Simulation summary

Within r2SCAN+rVV10, an isolated Ru adatom on Ta(110) with 25% Ir in the top layer (remark: the added element's arrangement is assumed) is found to have a shortest interatomic distance to Ta at the equilibrium adsorption site (lowest in energy) of 2.38 Å, an adatom z coordinate at its ground-state site, with the clean surface's topmost atom at z = 0 of 1.27 Å, a Bader charge in the most favourable adsorption site of -0.83 e and an adatom local spin magnetic moment, magnitude, by Hirshfeld analysis at the energetically most favourable site of 0.17 Bohr magnetons.